First-principles data

According to Eliashberg theory (on r2SCAN's linear response, with PBEsol's spin-orbit correction), Hf3SiC [Cmcm, No. 63] has a product λ⟨ω²⟩ of EPC constant and mean square phonon frequency in r2SCAN, with any SOC correction of 376 meV² and a logarithmic average phonon frequency ω_log of 20.2 meV.